Simulation summary

- CaMnTe$_{2}$O$_{8}$ (space group C2/m): HSE mass density 4.684 g/cm^3, average distance from each atom to its closest neighbor 1.896 Å, cell parameter a 8.164 Å, length of lattice vector b 6.135 Å, cell parameter along the c axis 6.788 Å, conventional unit-cell parameter β 94.16 deg
- Be$_{2}$CdZnSe$_{2}$S$_{2}$ (space group C2): r²SCAN mass density 4.431 g/cm^3, average distance from each atom to its closest neighbor 2.254 Å, cell parameter a 12.17 Å, length of lattice vector b 5.333 Å, cell parameter along the c axis 5.350 Å, conventional unit-cell parameter β 115.6 deg